Calculated properties

F2GaO6ScSe2 (Pm, no. 6) | r²SCAN | mean distance d_avg of the 7 nearest atoms from the Ga site: 2.080 Å